Simulation summary

- periclase (magnesia), C_Mg defect, charge state -2, 2 unpaired electrons, off-site C resembling a vacancy-interstitial pair, free-carrier scattering neglected, defect concentration 1 × 10²⁰ cm⁻³: r2SCAN + T-matrix and Boltzmann transport (remark: this method missed its lab check on dopants that give free carriers; the defect's scattering is probably a little low; leaves out scattering by the defect's spin or reorientation) phonon thermal conductivity at 200 K 42.1 W/(m K), phonon thermal conductivity at 400 K 25.9 W/(m K), phonon thermal conductivity at 600 K 18.3 W/(m K)
- carbon-depositing step CCN* → CN* + C* on silicon-terminated NbSi2(10-12): harmonic transition-state theory on RPBE//rev-vdW-DF2 (remark: the surface itself rearranges) log10 k_fwd (s⁻¹) at 200 °C -1.4, log10 k_fwd (s⁻¹) at 300 °C 1.2, log10 k_fwd (s⁻¹) at 400 °C 3.0, log10(k_rev/s⁻¹) at 300 °C, per site at unit coverages 5.6
- W (110), bare, reaction C4H9* + H2O → C4H10 + OH* at a full inhibitor layer of butanethiol (bound by BuSH → C4H9* + S* + ½ H2; 2.7 per nm²), supercell area 1.48 nm², p_gas = 10 Pa: transition-state theory on r2SCAN+rVV10 (remark: this method missed its lab check on layers' densities and losses) log10(k_−1/s⁻¹) for the reverse step at 250 °C -1.5, Arrhenius activation energy for product desorption into the gas phase at 250 °C 0.44 eV, log10 of the attempt frequency for desorption of the volatile product in s⁻¹ at 250 °C 16.1, decadic logarithm of the rate constant for release of the gaseous product from the surface in s⁻¹ at 250 °C 11.8, log10 of the reactive sticking probability at 250 °C -7.9
- Mo (molybdenum) [Im-3m], atomic F adsorbate on the (110)-oriented surface, on unreconstructed stepped (5 4 -1) with 11.5 Å terraces and step edges parallel to [1-11], one F every 8.1 Å along the step direction: r2SCAN+rVV10 on rescaled PBEsol geometries (remark: not checked against measurements) terrace-to-step segregation energy (lowest-energy site on each, positive for enrichment at steps) 0.66 eV, ΔE_step per unit step length (F, terrace → step) -81 meV/Å, log₁₀(θ_step/θ_terrace) for the most favorable step and terrace sites in the dilute Boltzmann limit at 25 °C 11.2, log₁₀(θ_step/θ_terrace) for the most favorable step and terrace sites in the dilute Boltzmann limit at 200 °C 7.1, log₁₀(θ_step/θ_terrace) for the most favorable step and terrace sites in the dilute Boltzmann limit at 400 °C 5.0